Q: What does DFT (PBE) give for the LaI (11-20) surface in P63/mmc (6.0 Å film)?
A: The surface energy is 0.56 J/m².

Q: What does DFT-LDA give for a neutral arsenic-on-phosphorus antisite (As_P) (site 2 of 2) in Ga2PAs in P2 (32-atom cell, from the pure elements)?
A: The defect formation energy is 0.15 eV.

Task: estimate the SevenNet-l3i5 (machine-learned potential) result for Tl2FeGeTe4 in I-42m.
Answer: volume 32.0 Å³ per atom

Task: estimate the hybrid DFT (HSE06) result for Sr6GaN5 in P63/mcm (remark: doubtful).
Answer: calculated widest gap near the Fermi level 1.169 eV

Q: What does DFT (PBEsol) give for the Ti3CN2 (10-10) surface in P-3m1 (7.8 Å film)?
A: The density of states within about 0.2 eV of the Fermi level is 0.403 states/eV per atom.

Q: What does HSE06@PBE give for a 2D sheet of PbBrI in R3m (2 layers) (remark: doubtful)?
A: The ionization potential is 6.89 eV.

Q: What does vdW-DF-C09 give for Ba2Mg4Pb3Sb in P-4m2?
A: The density of states within about 0.4 eV of the Fermi level is 0.218 states/eV per atom.

Q: What does DFT (PBEsol) give for Cl substituting for S in a sheet of TiSSe (1 in 12) (remark: doubtful)?
A: The work function is 5.32 eV.

Q: What does HSE06+D3(BJ)-ATM give for Ag2ZnSnS4 in Pmn21?
A: The calculated widest gap near the Fermi level is 1.489 eV and the calculated gap between filled and empty levels is 1.489 eV.

Task: estimate the PET-OMAD-S+D3(BJ) (machine-learned potential) result for In2AlGa3Sb2As4 in C2.
Answer: longitudinal speed of sound in a polycrystal 4.156 km/s, transverse speed of sound in a polycrystal 2.183 km/s and elastic Debye temperature 246.7 K

Task: estimate the PET-MAD-S 1.6 (machine-learned potential) result for Cs2HgTeS in Pmc21.
Answer: volume 42.8 Å³ per atom

Task: estimate the PBE+D3(BJ) result for niobium replacing tungsten (Nb_W) (next to 6 S) in WSSe in P-6m2 (1 in 8).
Answer: substitution energy -1.01 eV